Calculated properties

## monoclinic CdZnRb2OSe2 (space group Cm, no. 8)
r2SCAN+D4 results
remark: doubtful: it includes the strain energy of another functional's geometry
energy of mixing from Rb2Cd2OSe2 and Rb2Zn2OSe2 in the C2/m structure: 8.403 meV/atom